First-principles data

* nickel disilicide (NiSi₂) (Fm3̄m, no. 225), B randomly substituted for Si, 2.9 defects per 100 lattice sites, i.e. 4% of the Si sublattice: PBEsol typical distance from B to the nearest B 3.62 Å, typical distance from B to the nearest Ni 2.22 Å, typical distance from B to the nearest Si 2.57 Å, typical distance from Ni to the nearest Ni 3.76 Å, typical distance from Ni to the nearest Si 2.32 Å, typical distance from Si to the nearest Si 2.65 Å
* titanium (Ti) (P6₃/mmc, no. 194), randomly distributed B interstitials, 6.2 for every 100 atomic sites of the perfect crystal: PBEsol typical distance from B to the nearest B 3.57 Å, typical distance from B to the nearest Ti 2.14 Å, typical distance from Ti to the nearest Ti 2.78 Å
* a-Ir₈₀B₂₀, rapidly cooled from the liquid state: PBEsol (remark: a learned potential made the glass) typical distance from B to the nearest B 3.13 Å, typical distance from B to the nearest Ir 2.10 Å, typical distance from Ir to the nearest Ir 2.61 Å
* ruthenium metal (Ru) (P6₃/mmc, no. 194), randomly distributed B interstitials, 12.0 for every 100 atomic sites of the perfect crystal: PBEsol typical distance from B to the nearest B 2.93 Å, typical distance from B to the nearest Ru 2.02 Å, typical distance from Ru to the nearest Ru 2.58 Å
* ditantalum nitride (Ta₂N) (P3̄m1, no. 164), B randomly substituted for N, 12.1 defects per 100 lattice sites, i.e. 36% of the N sublattice: PBEsol typical distance from B to the nearest B 3.10 Å, typical distance from B to the nearest N 3.09 Å, typical distance from B to the nearest Ta 2.20 Å, typical distance from N to the nearest N 3.09 Å, typical distance from N to the nearest Ta 2.16 Å, typical distance from Ta to the nearest Ta 2.97 Å
* Ta (Im-3m), randomly placed interstitial B atoms, 12.0 per 100 lattice sites: PBEsol typical distance from B to the nearest B 3.65 Å, typical distance from B to the nearest Ta 2.11 Å, typical distance from Ta to the nearest Ta 2.75 Å